Computed values

Calculations on SrRh3Si2 (space group Imma, orthorhombic) with r²SCAN yield an elastic stiffness constant C11 of 313 GPa, an elastic stiffness constant C12 of 101 GPa, an elastic stiffness constant C13 of 115 GPa, an elastic stiffness constant C22 of 264 GPa, an elastic stiffness constant C23 of 77.1 GPa and an elastic stiffness constant C33 of 264 GPa.
Calculations on Zn13Al16 (space group I-43m, cubic) with r²SCAN yield a formation energy from the elements of 0.10 eV atom⁻¹.
Calculations on Sr2Cu2CoO7 (space group P1, triclinic) with r²SCAN+U yield a DOS at the Fermi level of 0.29 per eV per atom.
With r²SCAN, we obtain for Hf6IrSb2 (space group P-62m, hexagonal) a theoretical E_g (with SOC) of 0.00 eV.
Calculations on MgAu8 (space group I4/mmm, tetragonal) with r²SCAN yield an atomic volume of 17.4 Å^3/atom.
With r²SCAN, we obtain for La2Ir4Ge3As (space group P-4m2, tetragonal) a G of 66.3 GPa, an E-modulus of 175 GPa, a Poisson's ratio of 0.32, a crystal density of 11.9 g/cm3, a K of 163 GPa and a universal anisotropic index of 0.03.
With r²SCAN+U+rVV10, we obtain for BaMnBr6 (space group C2/c) an electron effective mass at 3° from the c axis of 1.2 m_0, an effective mass of electrons along the crystallographic b axis of 1.4 m_0 and an electron eff. mass (3° off the (100) normal) of 2.7 m_0.
Calculations on C8H10N2O3 (space group Cc, monoclinic) with r²SCAN+rVV10 yield a NN H–N separation of 1.03 Å, a NN C–H separation of 1.08 Å, a NN C–O separation of 1.23 Å and a NN C–N separation of 1.29 Å.
Calculations on La2Pd9Bi (space group P4/mmm, tetragonal) with r²SCAN yield a DOS at the Fermi level of 0.25 per eV per atom.
Calculations on Cs2Mn3Cl8 (space group C2/m, monoclinic) with r²SCAN+U+rVV10 yield a density of states effective mass for electrons of 0.54 m_0, a conduction-band effective DOS at room temperature of 9.9e+18 per cm³, an energy separation to the next conduction band of the same spin of 0.24 eV, an effective mass of holes of 17 m_0, a valence-band density-of-states effective mass of 8.8 m_0 and a valence-band effective DOS at room temperature of 6.5e+20 per cm³.
Calculations on CH6ClNO (space group Pbcm) with r²SCAN+rVV10 yield a density of states effective mass for electrons of 0.75 m_0, a conduction-band effective DOS at room temperature of 1.6e+19 per cm³, an energy separation to the next conduction band of 0.46 eV, an effective mass of holes of 1.5 m_0, a valence-band density-of-states effective mass of 2.5 m_0 and a valence-band effective DOS at room temperature of 9.8e+19 per cm³.
With r²SCAN, we obtain for YAuZn3 (space group P21/m, monoclinic) a plasma energy ħω_p of 4.60 eV, a √⟨v_F²⟩ of 6.21 ×10⁵ m/s, a ρλ of 16.8 ×10⁻¹⁶ Ω m², a lowest plasma frequency ω_p of 4.31 eV, a plasma frequency along the direction where it is highest of 4.99 eV and a ρλ along the most favorable axis of 15.3 ×10⁻¹⁶ Ω m².